- HfNb3N4 in Pmm2, -1.5% biaxial strain in the (010) plane: GGA-PBEsol DOS near EF (about ±0.2 eV) 0.360 states/eV per atom, elastic strain energy 11.04 meV/atom, mean in-plane stress σ∥ (positive = tensile) -11.09 GPa
- Co4GeBi in P-6m2: LDA DOS near EF (about ±0.2 eV) 1.213 states/eV per atom, spin polarization around the Fermi energy -21.38 %, largest local magnetic moment (spin contribution) 0.509 μB
- GdBi in Fm-3m, +0.8% biaxial strain in the (111) plane: r2SCAN+D4 (remark: doubtful) DOS near EF (about ±0.2 eV) 0.095 states/eV per atom, spin polarization around the Fermi energy 51.46 %
- Ti2TaMoSi4 in Pmm2, +0.75% biaxial strain in the (001) plane: GGA-PBEsol DOS near EF (about ±0.2 eV) 0.469 states/eV per atom, elastic strain energy 1.779 meV/atom, mean in-plane stress σ∥ (positive = tensile) 2.015 GPa
- ordered TiTe1.5S0.5, 2D form, -3% biaxial strain in its plane: GGA-PBEsol DOS near EF (about ±0.2 eV) 0.716 states/eV per atom, elastic strain energy 15.74 meV/atom, mean normal membrane stress (tension positive) -2.579 N/m
- W6Mo in R-3, +4.5% biaxial strain in the (0001) plane: GGA-PBE (remark: doubtful) DOS near EF (about ±0.2 eV) 0.470 states/eV per atom
- NiAuSn6Bi2 in C2, -2.25% biaxial strain in the (010) plane, other dimensions held: GGA-PBE DOS near EF (about ±0.2 eV) 0.432 states/eV per atom
- HgZn2Se3 in Immm: GGA-PBE DOS near EF (about ±0.2 eV) 0.375 states/eV per atom